Computed values

When Cd substituting for Al (12-fold site) in UFe4Al8 in C2/m (1 in 16) is calculated with DFT-LDA, the density of states within about 0.4 eV of the Fermi energy is 1.091 states/eV per atom, the spin polarization ratio near the Fermi energy is 21.39 %, the net μ_spin per cell is 12.27 μB and the largest single-site spin moment (m_max) is 1.306 μB.
When the (100) surface of SrMg2PtIn in I4mm (10.9 Å film) is calculated with hybrid DFT (HSE06) (remark: doubtful: it includes the strain energy of another functional's geometry), the E_surf is 0.78 J/m^2.
When a neutral missing Pt atom (9-fold site) in AlPtTh in P31m (54-atom supercell, elemental reference states) is calculated with r²SCAN+SOC (remark: doubtful: it includes the strain energy of another functional's geometry), the energy of formation is 3.57 eV.
When P at the N position (next to 2 Hf and 4 Y) in HfY4N5 in I4/m (1-in-15 replacement) is calculated with hybrid DFT (HSE06), the ΔE_sub is 2.08 eV.
We ran PBEsol+DMFT on a neutral S interstitial in Mn2Cr3AlS8 in R-3m (28-atom cell) and found that its maximum long-time d-shell magnetic moment in the paramagnetic phase is 4.740 μB and its highest instantaneous on-site magnetic moment of the d electrons is 4.768 μB.
We ran DFT (r2SCAN) on MoW3Ta2N6 in P3m1 and found that its density of states within about 0.4 eV of the Fermi energy is 0.590 states/eV per atom.
We ran hybrid DFT (HSE06) on the (010) surface of Pt2GeBi in Pbcm (10.9 Å film) and found that its density of states within about 0.2 eV of the Fermi energy is 0.415 states/eV per atom.
When K at the vanadium position in B2 RuV in Pm-3m (1-in-16 replacement) is calculated with MS-B86bl, the density of states within about 0.4 eV of the Fermi energy is 1.223 states/eV per atom.
We ran r²SCAN+SOC on Sn2Ru in I4/mcm and found that its density of states within about 0.2 eV of the Fermi energy is 0.632 states/eV per atom.
When CoZrMg in Cmcm is calculated with EAM (force field) (remark: doubtful: it relaxed to a cell whose proportions differ from the given one's by over 8%), the K0 is 100 GPa.
We ran hybrid DFT (HSE06) on Sn at the Pd position in In3Pd2 in P-3m1 (1-in-12 replacement) (remark: doubtful) and found that its density of states within about 0.4 eV of the Fermi energy is 0.204 states/eV per atom.
We ran MGGAC on PrKO2 in R-3m and found that its net magnetic moment μ is 0.50 μB/atom.
We ran DD-r²SCANH on As at the O position in Cu2BaO2 in I41/amd (1-in-12 replacement) (remark: doubtful) and found that its calculated largest gap near EF is 1.452 eV.
We ran MACE-MPA-0 (machine-learned potential) on TiRh2Si in I4/mmm and found that its lowest q = 0 optical phonon frequency ν_opt (minus sign if imaginary) is 111.0 cm-1.
We ran HISS on the (010) surface of CoCu3 in C2/m (4.9 Å film) and found that its workfunction is 4.23 eV.
When the (10-11) surface plane of Sn2Ag4Se5 in R-3m (7.2 Å thin film) is calculated with DFT (r2SCAN), the density of states within about 0.2 eV of the Fermi energy is 0.534 states/eV per atom.
We ran r²SCAN+rVV10 on a neutral S vacancy (site 1 of 5) in Hg2Zn6S5Se3 in R3m (48-atom cell, from the pure elements) and found that its energy of formation is 0.96 eV.
When a neutral Zr-on-Ga antisite defect in GaCuZr4 in I422 (24-atom supercell, elemental reference states) is calculated with DFT (PBEsol), the energy of formation is 2.20 eV.
When the (010) surface plane of Sn2PtLa2 in C2/m (4.6 Å thin film) is calculated with DFT (r2SCAN), the calculated band gap Eg is 0.00 eV.
When ZnTiInScN in Pmmm is calculated with hybrid DFT (HSE06), the calculated band gap Eg is 0.00 eV.
We ran DFT (r2SCAN) on the (010) surface of TaRu6Ga5 in Cmmm (19.2 Å film) and found that its workfunction is 4.68 eV.
When Cu2TaTi3 in P4/mmm is calculated with hybrid DFT (HSE06), the Poisson's ratio (Hill) is 0.360, the longitudinal sound velocity vl (polycrystalline) is 5.010 km/s, the polycrystalline shear wave velocity is 2.342 km/s and the Debye temperature (elastic) is 314.1 K.
When a slab cut parallel to the (100) plane of InAg5Sr (~7 Å thick, outermost Ag replaced by Hg) is calculated with DFT (PBEsol) (remark: doubtful), the density of states within about 0.2 eV of the Fermi energy is 0.293 states/eV per atom.
We ran DFT (r2SCAN) on Hf substituting for Sc in Sc2ZrN2 in R-3m (1 in 14) and found that its density of states within about 0.4 eV of the Fermi energy is 0.515 states/eV per atom.